Formula; Symmetry; Case; Functional; Calculated smallest direct gap [eV]
RbTlO2; No. 160; cell parameters taken from KTlO2; SOGGA; 1.259